clean Cu(111), reaction Ru(tmm)(CO)3 → Ru(tmm)(CO)2* + CO* (Ru(tmm)(CO)3 = tricarbonyl(trimethylenemethane)ruthenium) at a full inhibitor layer of aniline (bound by aniline → C6H6N* + ½ H2; 5.4 per nm²), less one molecule per cell,, surface cell area 1.48 nm², p = 10 Pa by transition-state theory on r2SCAN+rVV10 (remark: not checked against measurements; a surface atom is drawn up, over an unknown barrier; from a constrained structure, not a true saddle; the final products' energy is unknown; with estimated vibrations) => lg(r<sub>net</sub> / s⁻¹) per site, competing pathways excluded, T = 150 °C -36.3, lg(r<sub>net</sub> / s⁻¹) per site, competing pathways excluded, T = 250 °C -29.6, lg(r<sub>net</sub> / s⁻¹) per site, competing pathways excluded, T = 350 °C -25.0
clean W(110), reaction Ru(tmm)(CO)3 → Ru(tmm)(CO)2* + CO* (Ru(tmm)(CO)3 = tricarbonyl(trimethylenemethane)ruthenium) at a full inhibitor layer of butanethiol (bound by BuSH → C4H9S* + ½ H2; 6.1 per nm²), surface cell area 1.48 nm², p = 10 Pa by transition-state theory on optB88-vdW//r2SCAN+rVV10 (remark: not checked against measurements; from a constrained structure, not a true saddle; the inhibitors move aside, over an unknown barrier; the top may be a constrained point on the way into the layer; with estimated vibrations) => log k (base 10, k in s⁻¹) for the surface reaction from the adsorbed state at 250 °C -48.7
Si(100)-(2×1):H with one H per dimer atom, reaction MoOCl4 → MoOCl3* + Cl* (opening one of the surface's Si-Si bonds), surface cell area 1.18 nm², p = 10 Pa by transition-state theory on optB88-vdW//r2SCAN+rVV10 (remark: r2SCAN+rVV10 missed its lab check on sticking probabilities; a higher saddle may lie on the way; a spin crossing wasn't calculated; an electron probably moves on adsorption; an unconfirmed saddle; from a constrained structure, not a true saddle; its electronic state is in doubt; the path was followed in a higher electronic state) => log k (base 10, k in s⁻¹) for the surface reaction from the adsorbed state at 250 °C 2.3
Ge(100)-(2×1):H with one H per dimer atom, reaction Ge-H* + MoCl5 → Ge-Cl* + MoHCl4, 1.28 nm² supercell by HSE06-D3(BJ)//r2SCAN+rVV10 (remark: r2SCAN+rVV10 missed its lab check on barriers; a lower path may exist; an electron probably moves on adsorption; its electronic state is in doubt) => activation barrier from the adsorbed state 0.52 eV
hydroxylated monoclinic HfO<sub>2</sub>(-111) surface with 2.3 terminal and 2.3 bridging OH groups per nm², butanethiol adsorbed, 1.31 nm² supercell by transition-state theory on r2SCAN+rVV10 (remark: not checked against measurements) => Arrhenius desorption activation energy of the intact molecule at 250 °C 1.16 eV, log10 A (s⁻¹), molecular desorption, 250 °C 18.0, log10[k<sub>des</sub>,mol (s⁻¹)] at 150 °C 4.2, log10[k<sub>des</sub>,mol (s⁻¹)] at 250 °C 6.9, log10[k<sub>des</sub>,mol (s⁻¹)] at 350 °C 8.6, log10[k<sub>des</sub>,mol (s⁻¹)] at 450 °C 9.9
hydroxylated monoclinic ZrO2(-111), with 4.5 bridging OH per nm², carrying the product of O-H* + Ru(EtCp)(NC4H4) → O-Ru(EtCp)* + pyrrole, H2 adsorbed, 1.33 nm² supercell by rev-vdW-DF2//r2SCAN+rVV10 (remark: not checked against measurements; the precursor's own reaction is doubtful) => molecular E<sub>ads</sub>, negative for exothermic adsorption -0.17 eV
methylated a-SiO<sub>2</sub> (SiOCH model) with 2.8 Si-CH<sub>3</sub> and 1.4 OH per nm², TiI4 adsorbed on a full inhibitor layer of (dimethylamino)trimethylsilane (bound by SiMe3(NMe2) + H* → SiC3H9* + C2H7N; 0.7 per nm²), surface cell area 1.45 nm², p = 10 Pa by transition-state theory on r2SCAN+rVV10 (remark: not checked against measurements; one patch of a glass that a learned potential made; the slab may have a lower form; with estimated vibrations) => log10 of the fractional coverage of physisorbed or chemisorbed intact molecules in equilibrium with the gas at 400 °C, not counting reactions -10.0
clean Co(0001), bis(ethylcyclopentadienyl)ruthenium adsorbed on a full inhibitor layer of acetic acid (bound by AcOH → C2H3O2* + ½ H2; 6.8 per nm²), less one molecule per cell,, 1.47 nm² supercell by optB88-vdW//r2SCAN+rVV10 (remark: not checked against measurements) => molecular E<sub>ads</sub>, negative for exothermic adsorption -0.82 eV
clean Mo(110), reaction Ta(NtBu)(NMe2)3 → Ta(NtBu)(NMe2)2* + NMe2* (Ta(NtBu)(NMe2)3 = (tert-butylimido)tris(dimethylamido)tantalum) at a full inhibitor layer of aniline (bound by aniline → C6H6N* + ½ H2; 2.6 per nm²), less one molecule per cell,, 1.54 nm² supercell by rev-vdW-DF2//r2SCAN+rVV10 (remark: not checked against measurements; from a constrained structure, not a true saddle) => E<sub>TS</sub> − E(separated reactants) -0.35 eV, ΔE<sub>TS</sub>, inhibited minus uninhibited surface, each at its best site 3.05 eV
wurtzite CoO(0001) with 5.7 bridging OH per nm² (a model of native cobalt oxide), reaction [C4H9O3P]H* + HfCl4 → [C4H9O3P]HfCl3* + HCl at a full inhibitor layer of butylphosphonic acid (bound by BuPO3H2 → PC4H10O3* + H*; 2.8 per nm²), surface cell area 1.40 nm², p = 10 Pa by transition-state theory on rev-vdW-DF2//r2SCAN+rVV10 (remark: not checked against measurements; a chelated product may be lower; the rate leaves out the wait in a deeper state, so may be far too fast; this method nearly closes the oxide's gap; with estimated vibrations) => Arrhenius activation energy for product desorption into the gas phase at 250 °C 0.38 eV, log10(k<sub>des</sub>/s⁻¹) of the gaseous product at 250 °C 12.2
bare TiN(100), reaction RuO4 → RuO3* + O* at a full inhibitor layer of benzaldehyde (bound by benzaldehyde → benzaldehyde*; 2.2 per nm²), less one molecule per cell,, 1.78 nm² cell, gas at 10 Pa by transition-state theory on r2SCAN+rVV10 (remark: not checked against measurements; from a constrained structure, not a true saddle; its electronic state is in doubt; with estimated vibrations) => log10 of the reaction probability per impingement at T = 250 °C 0.0
clean Pt(111), reaction [C4H10O3P]* + Ru(tmm)(CO)3 → [C4H10O3P]Ru(tmm)(CO)2* + CO (Ru(tmm)(CO)3 = tricarbonyl(trimethylenemethane)ruthenium) at a full inhibitor layer of butylphosphonic acid (bound by BuPO3H2 → PC4H10O3* + ½ H2; 4.8 per nm²), 1.67 nm² supercell by r2SCAN+rVV10 (remark: not checked against measurements; an unconfirmed saddle) => E<sub>TS</sub> − E(separated reactants) 1.30 eV, activation barrier from the adsorbed state 1.67 eV
clean Ru(0001), reaction [C6H8]H* + RuO4 → [C6H8]ORuO2(OH)* at a full inhibitor layer of 1-hexyne (bound by BuCCH → C6H9* + ½ H2; 6.3 per nm²), 1.57 nm² supercell by r2SCAN+rVV10 (remark: not checked against measurements) => ΔE<sub>r</sub> for forming the adsorbed products from the non-interacting reactants -1.54 eV
amorphous Si<sub>3</sub>N<sub>4</sub> surface with 4.3 NH<sub>2</sub> nm⁻² and 4.3 NH nm⁻², reaction N-H* + Al(iBu)3 → N-Al(iBu)2* + isobutane (Al(iBu)3 = triisobutylaluminium), surface cell area 2.33 nm², p = 10 Pa by transition-state theory on ωB97M-V//r2SCAN+rVV10 (remark: r2SCAN+rVV10 missed its lab check on sticking probabilities; a lower path may exist; its edge-sharing tetrahedra may be unusually reactive; one patch of a glass that a learned potential made; the slab has a lower form) => lg(r<sub>net</sub> / s⁻¹) per site, competing pathways excluded, T = 150 °C -3.9, lg(r<sub>net</sub> / s⁻¹) per site, competing pathways excluded, T = 250 °C -1.1, lg(r<sub>net</sub> / s⁻¹) per site, competing pathways excluded, T = 350 °C 0.6, lg(r<sub>net</sub> / s⁻¹) per site, competing pathways excluded, T = 450 °C 0.2
H-terminated Si<sub>0.5</sub>Ge<sub>0.5</sub>(100)-(2×1) (one H per dimer atom), tetrakis(ethylmethylamido)hafnium adsorbed, surface cell area 1.22 nm², p = 10 Pa by transition-state theory on ωB97M-V//r2SCAN+rVV10 (remark: not checked against measurements; crowded by its periodic images; one random arrangement of the alloy) => log10 of the fractional coverage of physisorbed or chemisorbed intact molecules in equilibrium with the gas at 250 °C, not counting reactions -6.5
bare cubic TaN(100), distorted, reaction MoO2(acac)2 → C10H13MoO6* + H* (by C-H scission, on the surface's metal atoms; MoO2(acac)2 = bis(acetylacetonato)dioxomolybdenum), 1.54 nm² supercell by RPBE//r2SCAN+rVV10 (remark: not checked against measurements; a structure isn't fully relaxed; its electronic state is in doubt; other bonds change too; the ideal slab's distortion is peculiar to this cell) => ΔE<sub>r</sub> for forming the adsorbed products from the non-interacting reactants -3.59 eV
a-MoO<sub>3</sub> surface (4.1 OH nm⁻²) representing the native oxide of molybdenum, reaction O-H* + Ru(PhEt)(Et-chd) → O-Ru(PhEt)(Et-chd·H)* (Ru(PhEt)(Et-chd) = (1-ethyl-1,4-cyclohexadiene)(ethylbenzene)ruthenium), surface cell area 1.46 nm², p = 10 Pa by transition-state theory on HSE06-D3(BJ)//r2SCAN+rVV10 (remark: r2SCAN+rVV10 missed its lab check on sticking probabilities; a lower path may exist; an upper limit; from a constrained structure, not a true saddle; one patch of a glass that a learned potential made; with estimated vibrations) => log k (base 10, k in s⁻¹) for the surface reaction from the adsorbed state at 250 °C -9.1
hydroxylated rutile SnO<sub>2</sub>(110) (4.7 terminal and 4.7 bridging OH per nm²), reaction O-H* + Hf(NMe2)4 → O-Hf(NMe2)3* + HNMe2 (Hf(NMe2)4 = tetrakis(dimethylamido)hafnium) at a full inhibitor layer of (dimethylamino)trimethylsilane (bound by SiMe3(NMe2) + H* → SiC3H9* + C2H7N; 2.3 per nm²), surface cell area 1.29 nm², p = 10 Pa by transition-state theory on r2SCAN+rVV10 (remark: not checked against measurements; a product has no bond to the surface, and might desorb; a surface atom is drawn up, over an unknown barrier; from a constrained structure, not a true saddle; may be too low, as electrons probably enter the slab's coarsely sampled conduction band; sensitive to the slab's thickness; with estimated vibrations) => lg(r<sub>net</sub> / s⁻¹) per site, competing pathways excluded, T = 250 °C -21.9, lg(r<sub>net</sub> / s⁻¹) per site, competing pathways excluded, T = 350 °C -19.2
bare WC(0001), ending in W, reaction [C4H12NSi]* + Hf(NMe2)4 → NMe2* + [C4H12NSi]Hf(NMe2)3* (Hf(NMe2)4 = tetrakis(dimethylamido)hafnium) at a full inhibitor layer of (dimethylamino)trimethylsilane (bound by SiMe3(NMe2) → SiC4H12N* + CH3*; 1.1 per nm²), 0.88 nm² cell, gas at 10 Pa by transition-state theory on r2SCAN+rVV10 (remark: not checked against measurements; from a constrained structure, not a true saddle; the final products' energy is unknown; with estimated vibrations) => lg(r<sub>net</sub> / s⁻¹) per site, competing pathways excluded, T = 150 °C -34.4, lg(r<sub>net</sub> / s⁻¹) per site, competing pathways excluded, T = 250 °C -29.2, lg(r<sub>net</sub> / s⁻¹) per site, competing pathways excluded, T = 350 °C -25.6
NiSi(010) without adsorbates, in the Pnma convention that takes b as the shortest axis, reaction Hf(NMe2)4 → Hf(NMe2)3* + NMe2* (Hf(NMe2)4 = tetrakis(dimethylamido)hafnium) at a full inhibitor layer of aniline (bound by aniline → C6H6N* + H*; 2.7 per nm²), less one molecule per cell,, surface cell area 1.13 nm², p = 10 Pa by transition-state theory on r2SCAN+rVV10 (remark: not checked against measurements; an unconfirmed saddle; the slab has a lower form; with estimated vibrations) => log10 of the attempt frequency for reaction from the adsorbed state in s⁻¹ at 250 °C 8.2, log k (base 10, k in s⁻¹) for the surface reaction from the adsorbed state at 250 °C 0.5
amorphous Al<sub>2</sub>O<sub>3</sub> with 7.2×10¹⁴ OH/cm², MoO2Cl2 adsorbed on a full inhibitor layer of octylphosphonic acid (bound by OctPO3H2 → OctPO3H2*; 4.5 per nm²), less one molecule per cell,, 1.11 nm² supercell by transition-state theory on optB88-vdW//r2SCAN+rVV10 (remark: not checked against measurements; one patch of a glass that a learned potential made; the reference layer relaxed to a lower form; the slab has a lower form; with estimated vibrations) => Arrhenius desorption activation energy of the intact molecule at 400 °C 0.84 eV, log10[k<sub>des</sub>,mol (s⁻¹)] at 250 °C 9.2, log10[k<sub>des</sub>,mol (s⁻¹)] at 400 °C 11.0, log10[k<sub>des</sub>,mol (s⁻¹)] at 550 °C 12.2
bare β-Mo2N(001), tetrakis(dimethylamido)hafnium adsorbed, 1.44 nm² cell by transition-state theory on rev-vdW-DF2//r2SCAN+rVV10 (remark: not checked against measurements; its electronic state is in doubt; r2SCAN+rVV10's magnetism here may be an artefact; the slab has a lower form) => Arrhenius desorption activation energy of the intact molecule at 250 °C 3.44 eV, log10[k<sub>des</sub>,mol (s⁻¹)] at 150 °C -17.3, log10[k<sub>des</sub>,mol (s⁻¹)] at 250 °C -9.5, log10[k<sub>des</sub>,mol (s⁻¹)] at 350 °C -4.2, log10[k<sub>des</sub>,mol (s⁻¹)] at 450 °C -0.4
bare (100)-oriented TiN relative to amorphous Si<sub>3</sub>N<sub>4</sub> with surface group densities of 4.3 nm⁻² for NH<sub>2</sub> and 4.3 nm⁻² for NH, initial uptake of (ethylcyclopentadienyl)(pyrrolyl)ruthenium with no inhibitor, partial pressure of the precursor: 10 Pa by transition-state theory on optB88-vdW//r2SCAN+rVV10 (no better than guessing on published processes) (remark: r2SCAN+rVV10 missed its lab check on sticking probabilities; first steps on ideal surfaces, not a film's selectivity; one patch of a glass that a learned potential made; the slab has a lower form; this approach missed its lab check on selectivity; uptake on Si3N4 may be too high; uptake on TiN(100) may be too high) => lg of the uptake rate on TiN(100) relative to that on Si<sub>3</sub>N<sub>4</sub>, at 150 °C 6.6, lg of the uptake rate on TiN(100) relative to that on Si<sub>3</sub>N<sub>4</sub>, at 250 °C 6.4, lg of the uptake rate on TiN(100) relative to that on Si<sub>3</sub>N<sub>4</sub>, at 350 °C 6.1
hydroxylated w-ZnO(0001) with 5.6 bridging OH nm⁻², reaction [C6H6N]* + MoCl5 → Cl* + [C6H6N]MoCl4 at a full inhibitor layer of aniline (bound by aniline + OH* → C6H6N* + H2O; 4.9 per nm²), less one molecule per cell,, 1.44 nm² supercell by HSE06-D3(BJ)//r2SCAN+rVV10 (remark: not checked against measurements; other bonds change too; the polar slab has an unscreened field; the reference layer relaxed to a lower form) => overall reaction energy, separated reactants to separated products -0.36 eV